PBEsol run on MgLa2TlN in P4/mmm finished: elastic modulus C33 = 96.37 GPa, elastic modulus C44 = 57.96 GPa, Poisson's ratio (Hill) = 0.247, longitudinal sound speed in the polycrystalline material = 4.230 km s⁻¹, polycrystalline transverse sound velocity = 2.450 km s⁻¹, Debye temperature Θ_D from the average sound velocity = 283.9 K
HISS+SOC run on Sc2HfInC in P4/mmm finished: elastic modulus C33 = 320.4 GPa, elastic modulus C44 = 101.5 GPa, Poisson's ratio (Hill) = 0.172, longitudinal sound speed in the polycrystalline material = 6.114 km s⁻¹, polycrystalline transverse sound velocity = 3.847 km s⁻¹, Debye temperature Θ_D from the average sound velocity = 478.4 K
HSE06 run on hexagonal AgBaSn in P6_3/mmc, #194 finished: elastic modulus C33 = 44.66 GPa, elastic modulus C44 = 17.52 GPa, Poisson's ratio (Hill) = 0.357, longitudinal sound speed in the polycrystalline material = 2.932 km s⁻¹, polycrystalline transverse sound velocity = 1.381 km s⁻¹, Debye temperature Θ_D from the average sound velocity = 143.6 K
HSE06 run on trigonal C2P2TiV3 in P3m1, #156 finished: elastic modulus C33 = 450.5 GPa, elastic modulus C44 = 234.3 GPa, Poisson's ratio (Hill) = 0.216, longitudinal sound speed in the polycrystalline material = 9.365 km s⁻¹, polycrystalline transverse sound velocity = 5.633 km s⁻¹, Debye temperature Θ_D from the average sound velocity = 832.0 K
LDA run on rhombohedral Bi2Cs3Li3 in R-3m, #166 finished: elastic modulus C33 = 20.71 GPa, elastic modulus C44 = 6.99 GPa, Poisson's ratio (Hill) = 0.341, longitudinal sound speed in the polycrystalline material = 2.112 km s⁻¹, polycrystalline transverse sound velocity = 1.038 km s⁻¹, Debye temperature Θ_D from the average sound velocity = 103.7 K
r²SCAN run on tetragonal Si2Sn in I-4m2, #119 finished: elastic modulus C33 = 122.6 GPa, elastic modulus C44 = 58.87 GPa, Poisson's ratio (Hill) = 0.227, Vickers hardness (empirical model) = 7.359 GPa, longitudinal sound speed in the polycrystalline material = 5.922 km s⁻¹, polycrystalline transverse sound velocity = 3.520 km s⁻¹
PBEsol run on hexagonal CScSnZr in P-6m2, #187 finished: elastic modulus C33 = 220.9 GPa, elastic modulus C44 = 74.02 GPa, Poisson's ratio (Hill) = 0.224, longitudinal sound speed in the polycrystalline material = 5.997 km s⁻¹, polycrystalline transverse sound velocity = 3.577 km s⁻¹, Debye temperature Θ_D from the average sound velocity = 452.8 K
PBEsol run on tetragonal Ba4GeP in P4/mmm, #123 finished: elastic modulus C33 = 54.88 GPa, elastic modulus C44 = 5.59 GPa, Poisson's ratio (Hill) = 0.338, longitudinal sound speed in the polycrystalline material = 2.924 km s⁻¹, polycrystalline transverse sound velocity = 1.448 km s⁻¹, Debye temperature Θ_D from the average sound velocity = 143.7 K
PBEsol run on rhombohedral FeTa2V3 in R-3m, #166 finished: elastic modulus C33 = 360.2 GPa, elastic modulus C44 = 98.71 GPa, Poisson's ratio (Hill) = 0.324, longitudinal sound speed in the polycrystalline material = 5.614 km s⁻¹, polycrystalline transverse sound velocity = 2.867 km s⁻¹, Debye temperature Θ_D from the average sound velocity = 396.2 K
PBEsol run on hexagonal AlAu2Ta in P6_3/mmc, #194 finished: elastic modulus C33 = 304.1 GPa, elastic modulus C44 = 51.72 GPa, Poisson's ratio (Hill) = 0.399, longitudinal sound speed in the polycrystalline material = 4.000 km s⁻¹, polycrystalline transverse sound velocity = 1.638 km s⁻¹, Debye temperature Θ_D from the average sound velocity = 213.6 K
PBEsol run on CdTiSeO6 in P312 finished: elastic modulus C33 = 145.9 GPa, elastic modulus C44 = 33.51 GPa, Poisson's ratio (Hill) = 0.333, longitudinal sound speed in the polycrystalline material = 6.025 km s⁻¹, polycrystalline transverse sound velocity = 3.013 km s⁻¹, Debye temperature Θ_D from the average sound velocity = 445.9 K
PBEsol run on trigonal Cd5S2Te4Zn in P3m1, #156 finished: elastic modulus C33 = 83.05 GPa, elastic modulus C44 = 12.22 GPa, Poisson's ratio (Hill) = 0.354, longitudinal sound speed in the polycrystalline material = 3.468 km s⁻¹, polycrystalline transverse sound velocity = 1.648 km s⁻¹, Debye temperature Θ_D from the average sound velocity = 178.0 K
PBEsol run on hexagonal AuGa3Ge2Mg3 in P-62m, #189 finished: elastic modulus C33 = 132.7 GPa, elastic modulus C44 = 22.36 GPa, Poisson's ratio (Hill) = 0.326, longitudinal sound speed in the polycrystalline material = 4.139 km s⁻¹, polycrystalline transverse sound velocity = 2.102 km s⁻¹, Debye temperature Θ_D from the average sound velocity = 266.7 K
PBEsol run on Sc2TeS in P63/mmc finished: elastic modulus C33 = 158.7 GPa, elastic modulus C44 = 79.52 GPa, Poisson's ratio (Hill) = 0.251, longitudinal sound speed in the polycrystalline material = 5.623 km s⁻¹, polycrystalline transverse sound velocity = 3.243 km s⁻¹, Debye temperature Θ_D from the average sound velocity = 393.6 K
PBEsol run on hexagonal CInTiV in P-6m2, #187 finished: elastic modulus C33 = 264.1 GPa, elastic modulus C44 = 104.3 GPa, Poisson's ratio (Hill) = 0.224, longitudinal sound speed in the polycrystalline material = 6.314 km s⁻¹, polycrystalline transverse sound velocity = 3.766 km s⁻¹, Debye temperature Θ_D from the average sound velocity = 517.3 K
PBEsol run on Pd2Ni2GeSi in P4mm finished: elastic modulus C33 = 337.6 GPa, elastic modulus C44 = 70.42 GPa, Poisson's ratio (Hill) = 0.348, longitudinal sound speed in the polycrystalline material = 5.540 km s⁻¹, polycrystalline transverse sound velocity = 2.676 km s⁻¹, Debye temperature Θ_D from the average sound velocity = 382.4 K
PBEsol run on tetragonal In2La4O in I4/mmm, #139 finished: elastic modulus C33 = 67.13 GPa, elastic modulus C44 = 7.53 GPa, Poisson's ratio (Hill) = 0.360, longitudinal sound speed in the polycrystalline material = 3.484 km s⁻¹, polycrystalline transverse sound velocity = 1.631 km s⁻¹, Debye temperature Θ_D from the average sound velocity = 178.5 K
HSE06 run on tetragonal CuGeSiZr in P4/nmm, #129 finished: elastic modulus C33 = 196.8 GPa, elastic modulus C44 = 107.9 GPa, Poisson's ratio (Hill) = 0.224, longitudinal sound speed in the polycrystalline material = 6.118 km s⁻¹, polycrystalline transverse sound velocity = 3.648 km s⁻¹, Debye temperature Θ_D from the average sound velocity = 477.4 K
LDA run on CsIrS2 in P-3m1 finished: elastic modulus C33 = 147.3 GPa, elastic modulus C44 = 38.27 GPa, Poisson's ratio (Hill) = 0.281, longitudinal sound speed in the polycrystalline material = 4.479 km s⁻¹, polycrystalline transverse sound velocity = 2.473 km s⁻¹, Debye temperature Θ_D from the average sound velocity = 295.2 K
PBEsol run on trigonal Ag2NaTe2Tl in P-3m1, #164 finished: elastic modulus C33 = 22.69 GPa, elastic modulus C44 = 12.89 GPa, Poisson's ratio (Hill) = 0.307, longitudinal sound speed in the polycrystalline material = 2.696 km s⁻¹, polycrystalline transverse sound velocity = 1.423 km s⁻¹, Debye temperature Θ_D from the average sound velocity = 157.9 K
optPBE-vdW run on trigonal Bi2F2STe in P3m1, #156 finished: elastic modulus C33 = 34.89 GPa, elastic modulus C44 = 6.61 GPa, Poisson's ratio (Hill) = 0.347
HSE06 run on tetragonal AuLa3Ni2 in P4/mmm, #123 finished: elastic modulus C33 = 108.9 GPa, elastic modulus C44 = 8.87 GPa, Poisson's ratio (Hill) = 0.386, longitudinal sound speed in the polycrystalline material = 3.213 km s⁻¹, polycrystalline transverse sound velocity = 1.383 km s⁻¹, Debye temperature Θ_D from the average sound velocity = 161.8 K
PBEsol run on tetragonal Pd3TaTi4 in P4/mmm, #123 finished: elastic modulus C33 = 220.7 GPa, elastic modulus C44 = 83.15 GPa, Poisson's ratio (Hill) = 0.374, longitudinal sound speed in the polycrystalline material = 4.993 km s⁻¹, polycrystalline transverse sound velocity = 2.238 km s⁻¹, Debye temperature Θ_D from the average sound velocity = 300.8 K
r²SCAN run on tetragonal MgN2Rh2Zn in P4/mmm, #123 finished: elastic modulus C33 = 592.8 GPa, elastic modulus C44 = 50.53 GPa, Poisson's ratio (Hill) = 0.328, longitudinal sound speed in the polycrystalline material = 5.878 km s⁻¹, polycrystalline transverse sound velocity = 2.974 km s⁻¹, Debye temperature Θ_D from the average sound velocity = 434.5 K
PBEsol run on Sc3CuNi2 in P4/mmm finished: elastic modulus C33 = 176.7 GPa, elastic modulus C44 = 50.99 GPa, Drude ħω_p (rms average over x, y and z) = 5.613 eV, Drude ħω_p (ab-plane component) = 5.939 eV, intraband plasma frequency ω_p (E ∥ c) = 4.896 eV, direction-averaged ρλ = 8.339 10⁻¹⁶ Ω m²
PBEsol run on tetragonal Al4BiNP2 in P-4m2, #115 finished: elastic modulus C33 = 92.10 GPa, elastic modulus C44 = 30.71 GPa, Poisson's ratio (Hill) = 0.358, longitudinal sound speed in the polycrystalline material = 5.340 km s⁻¹, polycrystalline transverse sound velocity = 2.514 km s⁻¹, Debye temperature Θ_D from the average sound velocity = 313.5 K
PBEsol run on Nb4MoAl in P4/mmm finished: elastic modulus C33 = 292.7 GPa, elastic modulus C44 = 55.25 GPa, Drude ħω_p (rms average over x, y and z) = 4.389 eV, Drude ħω_p (ab-plane component) = 4.875 eV, intraband plasma frequency ω_p (E ∥ c) = 3.205 eV, direction-averaged ρλ = 12.90 10⁻¹⁶ Ω m²
HSE06 run on trigonal CNSi2Zr4 in P-3m1, #164 finished: elastic modulus C33 = 311.4 GPa, elastic modulus C44 = 137.2 GPa, Poisson's ratio (Hill) = 0.250, longitudinal sound speed in the polycrystalline material = 7.227 km s⁻¹, polycrystalline transverse sound velocity = 4.174 km s⁻¹, Debye temperature Θ_D from the average sound velocity = 552.1 K
PBEsol run on tetragonal Al4LuTi2 in I4/mmm, #139 finished: elastic modulus C33 = 163.0 GPa, elastic modulus C44 = 76.02 GPa, maximum phonon frequency at Γ (simulation cell) = 375.6 cm^-1, Poisson's ratio (Hill) = 0.231, longitudinal sound speed in the polycrystalline material = 6.138 km s⁻¹, polycrystalline transverse sound velocity = 3.631 km s⁻¹
PBEsol run on tetragonal Al2PtSiSr in I4mm, #107 finished: elastic modulus C33 = 163.2 GPa, elastic modulus C44 = 53.61 GPa, Drude ħω_p (rms average over x, y and z) = 4.824 eV, Drude ħω_p (ab-plane component) = 5.088 eV, intraband plasma frequency ω_p (E ∥ c) = 4.247 eV, direction-averaged ρλ = 14.19 10⁻¹⁶ Ω m²
HSE06 run on hexagonal BaGa2Ni3 in P6/mmm, #191 finished: elastic modulus C33 = 166.7 GPa, elastic modulus C44 = 46.80 GPa, Poisson's ratio (Hill) = 0.319, longitudinal sound speed in the polycrystalline material = 4.380 km s⁻¹, polycrystalline transverse sound velocity = 2.260 km s⁻¹, Debye temperature Θ_D from the average sound velocity = 294.9 K
PBEsol run on rhombohedral As3Bi4Ga2In5 in R3m, #160 finished: elastic modulus C33 = 79.15 GPa, elastic modulus C44 = 15.90 GPa, Poisson's ratio (Hill) = 0.321, longitudinal sound speed in the polycrystalline material = 3.185 km s⁻¹, polycrystalline transverse sound velocity = 1.637 km s⁻¹, Debye temperature Θ_D from the average sound velocity = 172.1 K